First-principles data

Cd3SeTe2 [P3m1], (11-20) surface, 9.2 Å film by GGA-PBE => surface energy 0.19 J/m²
cubic TiNb3C4 [Pm-3m, No. 221] by MACE-MPA-0 (machine-learned potential) => elastic Debye temperature 770.4 K
orthorhombic Cs2Au2Br3Cl3 [Fmm2, No. 42] by vdW-DF2 => hole mass (harmonic mean over directions) 0.307 m_e
HfZrTiN3 [P3m1], P substituting for N (next to 3 Ti and 3 Zr), 1 in 12 by GGA-PBEsol => substitution energy 3.16 eV
rhombohedral Hg2Zn3S5 [R3m, No. 160] by Stillinger-Weber (force field) => bulk modulus 86 GPa
In2GaAlN4 [P3m1], (11-20) surface, 8.4 Å film by r²SCAN+D3(BJ) (remark: doubtful: it includes the strain energy of another functional's geometry) => surface energy 1.66 J/m²
tetragonal In2AlSb3 [I-4m2, No. 119] by r²SCAN => lattice constant a 4.546 Å, lattice constant c 19.27 Å, density 5.184 g/cm³, mean distance to the nearest neighbour 2.763 Å, shortest distance between two atoms 2.706 Å
monoclinic HfZrSi2O8 [Cm, No. 8], Nb on the Si site (Nb_{Si}) (site 1 of 2), 1 in 6 by GGA-PBEsol => net spin moment of the cell 1 μB